Simulation summary

compound & system & theory & remark & r(Si–O) (newly formed bond, product) [Å] & length of the new O-H bond in the product (shorter of two) [Å] & length of the new O-H bond in the product (longer of two) [Å] \\
\hline
amorphous SiO2 with a surface OH density of 4.1 nm⁻² & etch step (*O)2Si(OH)2 + H2O(g) → (*O)Si(OH)3 + *OH (H2O breaking the Si-O back bond, with a neighbouring group of the surface as the proton's relay; once the site has reacted with 1 H2O), reacting Si initially has O nearest neighbors at 1.61, 1.63, 1.63 and 1.63 Å and loses its bond to the one at 1.63 Å, 1.45 nm² cell & r2SCAN+rVV10 & one patch of a glass that a learned potential made; one site of one small amorphous model; the surface is metastable, as it has a lower form & 1.63 & 0.97 & 0.98 \\